Simulation summary

Compound	Space group	Case	Theory	Remark	Result
Si(100) 2×1 with both atoms of every dimer bearing one H	-	etch step (*Si)2SiCl2 + Cl(g) → (*Si)SiCl3 + *Si• (Cl• breaking the Si-Si back bond; once the site has reacted with 1 HCl), A = 1.18 nm² per surface cell	r2SCAN+rVV10	the radical is already chemically bound; without the halogen atom's spin-orbit coupling	zero-point vibrational energy correction to the adsorption energy before reaction 0.01 eV
4H-carborundum	No. 186	substitutional germanium impurity at the silicon site next to a carbon vacancy defect, 4H polytype, charge +1, spin 1/2, on the hexagonal site of Si and the quasi-cubic site of C, about Cs symmetry, nucleus: C with 4 Si at 1.85 to 1.89 Å, 1.85 Å from the atom with the most spin, mean of 2 alike	HSE	-	¹³C Fermi contact term a 15.5 MHz; axial component b of the carbon-13 hyperfine tensor (A∥ = a + 2b) 3.03 MHz; atomic spin population (Voronoi partitioning) 0.031 electrons; atomic s spin population ρ_s (PAW sphere) 0.003 electrons; local p-channel spin population (PAW-sphere projection) 0.013 electrons